First-principles data

- P6$_3$/mmc CuAlO$_2$(11-20)/C2/c Ta$_2$O$_5$(100) heterojunction: r2SCAN+rVV10 with HSE06 band edges band offset VBM(CuAlO$_2$) − VBM(Ta$_2$O$_5$) 2.80 eV, band offset CBM(CuAlO$_2$) − CBM(Ta$_2$O$_5$) 1.61 eV
- Fd-3m Si(110)/I-42d CuAlSe$_2$(110) heterojunction: r2SCAN+rVV10 with HSE06 band edges band offset VBM(Si) − VBM(CuAlSe$_2$) 0.671 eV, band offset CBM(Si) − CBM(CuAlSe$_2$) -0.523 eV
- P4$_2$/mnm SnO$_2$(110)/P6$_3$/mmc Sc$_2$O$_2$S(0001) heterojunction: r2SCAN+rVV10 with HSE06 band edges band offset VBM(SnO$_2$) − VBM(Sc$_2$O$_2$S) -2.74 eV, band offset CBM(SnO$_2$) − CBM(Sc$_2$O$_2$S) -3.13 eV
- P-3m1 Ge$_2$As$_2$Te$_5$(0001)/R-3m TlErS$_2$(0001) heterojunction: r2SCAN+rVV10 with HSE06 band edges (remark: 4f levels left out) band offset VBM(Ge$_2$As$_2$Te$_5$) − VBM(TlErS$_2$) -0.293 eV, band offset CBM(Ge$_2$As$_2$Te$_5$) − CBM(TlErS$_2$) -1.65 eV